Zr(NMe2)4 adsorbed on β-Si3N4(0001) with 6.0 F and 6.0 NH per nm², not dissociated, surface concentration 0.67E14 cm-2; r2SCAN+rVV10 (remark: at best metastable, as a reacted form is lower in r2SCAN+rVV10); net Bader charge on the adsorbate: 0.08 e; vacuum level shift on adsorption: -0.09 eV